Simulation summary

crystal	space group	theory	ε$_{s}$	experimental value
MgTe	F-43m	PBEsol	7.9	MgTe (β, wurtzite, P63mc): static permittivity = 6.1